Computed values

crystal & space group & case & method & remark & result \\
\hline
Li2MnTeO6 & C2, monoclinic & neutral point defect H_i, 30 atoms per supercell, pure elements as reference & MS1 & doubtful: it includes the strain energy of another functional's geometry & formation energy 0.00 eV \\
Ga3NP2 & Imm2, orthorhombic & (010) slab, slab thickness = 21.9 Å & PBEsol+D3(BJ) & - & calculated smallest direct gap 0.267 eV \\